With r2SCAN+rVV10, we obtain for Si2H6 adsorbed on bare Cu(111) (coverage 1.14 per nm², intact) (remark: partly dissociated, with a bond stretched by over 18%; at best metastable, as a reacted form is lower in r2SCAN+rVV10) a shortest interfacial Si-Cu bond, adsorbate Si to substrate Cu of 2.30 Å, a shortest interfacial H-Cu bond, adsorbate H to substrate Cu of 1.68 Å, a largest Δd(Si-Si) on adsorption of 0.466 Å and a maximum change in Si–H bond length upon adsorption of 0.139 Å.